With RPBE//rev-vdW-DF2, we obtain for layer of H adatoms on the Al-terminated (110) surface of Al3Ta (1.4 nm² surface supercell) (remark: not checked against measurements) an average formation energy per adsorbate at a coverage of 0.7 nm⁻², relative to gas-phase H2 of 0.14 eV, an average formation energy per adsorbate at a coverage of 6.5 nm⁻², relative to gas-phase H2 of -0.02 eV, an average formation energy per adsorbate at a coverage of 8.6 nm⁻², relative to gas-phase H2 of -0.04 eV, an average formation energy per adsorbate at a coverage of 10.8 nm⁻², relative to gas-phase H2 of -0.04 eV and an average formation energy per adsorbate at a coverage of 12.9 nm⁻², relative to gas-phase H2 of -0.04 eV.
Calculations on SiH3(NEt2) adsorbed on bare W(110) (molecular adsorption, coverage 0.88 nm⁻²) with vdW-DF2 yield a shortest Si(adsorbate)-W(surface) bond length of 2.61 Å.
With DFT (PBEsol), we obtain for wurtzite Zn0.67Mg0.33O with Y on 8.33% of the cation sites and compensating vacancies on 4.17% of the cation sites (stress-free, one quasi-random Zn26Mg16Y4O48 cell) (remark: not checked against measurements) a clamped static relative permittivity perpendicular to the c axis of 9.20 and a clamped static relative permittivity along the c axis of 11.27.
With CCSD(T)//ωB97X-D3(BJ), we obtain for the gas-phase dissociative electron attachment e⁻ + HfCpMe2 → HfCpMe + CH3⁻ (remark: not checked against measurements) a 0 K thermochemical threshold energy of 3.02 eV.
With scalar-relativistic r2SCAN, we obtain for an isolated pair of neutral Cr and Bi atoms (lowest electronic state found, spin-unrestricted) a S² expectation value at an internuclear distance of 1.3 Å of 8.78, a S² expectation value at an internuclear distance of 1.4 Å of 8.78, a S² expectation value at an internuclear distance of 1.5 Å of 8.91, a S² expectation value at an internuclear distance of 1.6 Å of 8.92, a S² expectation value at an internuclear distance of 1.8 Å of 4.37 and a S² expectation value at an internuclear distance of 2 Å of 4.70.
With r2SCAN+rVV10, we obtain for a surface N atom (bonded to 2 Si, and to C of the adsorbate; 0.4 Å below the adsorbate-free surface's top heavy atom) beside intact adsorbed CO on clean (0001) surface of β-Si3N4 (adsorbed at an areal density of 0.67/nm²) (remark: the surface is metastable, as it has a lower form) a shortest N-Si bond distance of 1.72 Å, a longest N-Si bond distance of 1.76 Å and a N–C bond length to the adsorbate of 1.33 Å.
With ωB97M-V//PBE0-D3(BJ) in PySCF, we obtain for the gas-phase reaction TeH(NiPr2) → TeH2 + iPrN=CMe2 (remark: not checked against measurements) a 298 K reaction enthalpy of 10.6 kJ/mol.
Calculations on Nb2B3 (space group Cmcm, no. 63) ((100)-oriented single crystal, current direction [001], completely diffuse boundary scattering at the surfaces) with r2SCAN + a Boltzmann size-effect model (remark: not checked against measurements; its bulk resistivity comes from a calculation that missed its lab check) yield a resistivity at 295 K for a film thickness of 5 nm of 18.3 uOhm cm, a resistivity at 295 K for a film thickness of 10 nm of 13.6 uOhm cm and a resistivity at 295 K for a film thickness of 20 nm of 11.1 uOhm cm.